optB88-vdW//rev-vdW-DF2 run on reaction CNH* → NH* + C* on N-terminated ε-TaN(10-11) (remark: not checked against measurements) finished: ΔE_rxn (species adsorbed separately) = -0.59 eV
RPBE//rev-vdW-DF2 run on surface step NH3* + Cl* ⟶ NH2* + HCl* on Al3Ta(110) terminated by Al (remark: not checked against measurements) finished: ΔE_rxn (species adsorbed separately) = 0.99 eV
rev-vdW-DF2//r²SCAN+rVV10 run on Si(100)-(2×1), with one OH and one H on each dimer, and every OH on the same side of the row, reaction O-H* + O-SiH2Cl* → (O)2SiH2* + HCl (later ligand exchange; following O-H* + SiH2Cl2 → O-SiH2Cl* + HCl; the grafted Si is bonded to one O of the surface), 1.18 nm² cell (remark: not checked against measurements) finished: reaction energy to the separated products = 0.51 eV, ΔEr to the adsorbed product state, prior to desorption = 0.24 eV, desorption energy of the gas-phase product = 0.27 eV
optB88-vdW//rev-vdW-DF2 run on cleavage of hydrogen from surface-bound CHNH, with HCN and H both staying adsorbed, on TaSi2(10-12) terminated by silicon (remark: not checked against measurements) finished: ΔE_rxn (species adsorbed separately) = -0.08 eV
r²SCAN+rVV10//rev-vdW-DF2 run on elementary step Mo(OH)* → Mo* + OH* on the Si-terminated (112) surface of the tetragonal polymorph of MoSi2 (remark: this method puts whole depositions too far uphill) finished: ΔE_rxn (species adsorbed separately) = 0.13 eV
rev-vdW-DF2 run on step in which adsorbed CCCHCHCCHO and adsorbed O react to give adsorbed CCCHCHCCO and adsorbed OH on Mo(111) (remark: not checked against measurements) finished: ΔE_rxn (species adsorbed separately) = 0.05 eV
optB88-vdW//rev-vdW-DF2 run on dissociation of adsorbed cyclo[C(CH2CH3)(SiI2)CHCHCHCH] into adsorbed EtCp and SiI2 on the Si-terminated IrSi(011) surface (lattice parameters b < a < c) (remark: not checked against measurements) finished: ΔE_rxn (species adsorbed separately) = 0.06 eV
r²SCAN+rVV10 run on clean Ru(0001) surface, reaction [C2H3O2]* + Ru(C6H6)(chd) → [C2H3O2]Ru(C6H6)* + chd (Ru(C6H6)(chd) = (benzene)(1,3-cyclohexadiene)ruthenium) at a full inhibitor layer of acetic acid (bound by AcOH → C2H3O2* + ½ H2; 7.6 per nm²), 1.57 nm² periodic slab model (remark: not checked against measurements) finished: reaction energy to the fully separated products, referenced to the separated reactants = 2.94 eV
optB88-vdW//r²SCAN+rVV10 run on bare TiN(100) slab, reaction [C2H5O]* + Mo(NtBu)2(NMe2)2 → NMe2* + [C2H5O]Mo(NtBu)2(NMe2) (Mo(NtBu)2(NMe2)2 = bis(tert-butylimido)bis(dimethylamido)molybdenum) at a full inhibitor layer of ethanol (bound by EtOH → C2H5O* + ½ H2; 6.7 per nm²), less one molecule per cell,, 1.78 nm² periodic slab model (remark: not checked against measurements) finished: reaction energy before product desorption, relative to the separated reactants = -0.56 eV, reaction energy to the fully separated products, referenced to the separated reactants = 0.42 eV
RPBE//rev-vdW-DF2 run on the reaction SiCl3* → SiCl2* + Cl* on Si-terminated NiSi2(111) (remark: not checked against measurements) finished: ΔE_rxn (species adsorbed separately) = 0.03 eV
rev-vdW-DF2 run on conversion of the SiClOC(CH3)(CHC(CH3)(O)) adsorbate to acetylacetonate and SiCl adspecies at the Si-terminated (011) face of PtSi (Miller indices for a unit cell with b < a < c), acac: acetylacetonate (remark: not checked against measurements) finished: ΔE_rxn (species adsorbed separately) = 0.67 eV
rev-vdW-DF2 run on the reaction SiHCl* → SiCl* + H* on Si-terminated Mo3Si(110) (remark: not checked against measurements) finished: ΔE_rxn (species adsorbed separately) = 0.21 eV
rev-vdW-DF2 run on Co(0001)-mediated dissociation BH2N(C(CH3)(NCH(CH3)2))(CH(CH3)2)_ad → BHN(C(CH3)(NCH(CH3)2))(CH(CH3)2)_ad + H_ad (remark: not checked against measurements) finished: ΔE_rxn (species adsorbed separately) = -0.04 eV
HSE06-D3(BJ)//r²SCAN+rVV10 run on bare surface of amorphous HfO2, reaction MoO2Cl2 → MoO2Cl* + Cl* (dissociative adsorption), computational cell spanning 1.19 nm^2 (remark: not checked against measurements; one patch of a glass that a learned potential made) finished: reaction energy relative to the separated reactants = -2.95 eV, reaction energy (from the separated reactants to the product, at the best site found) = -3.90 eV
rev-vdW-DF2 run on the reaction cyclo[CH(O)CHCHCHCHCH]* → cyclo[CCHCH(O)CHCHCH]* + H* on Ir(211) (remark: not checked against measurements) finished: ΔE_rxn (species adsorbed separately) = 0.23 eV
rev-vdW-DF2//r²SCAN+rVV10 run on Ge(110), with one H on each top Ge atom, etch step (*Ge)(*GeH)GeF2 + F2(g) → (*Ge)GeF3 + *GeHF (F2 breaking the Ge-Ge chain bond; once the site has reacted with 1 HF), 1.36 nm² cell (remark: not checked against measurements) finished: reaction energy from separated reactants to product = -5.54 eV, reaction energy from separated reactants to product at the most favorable site found = -5.81 eV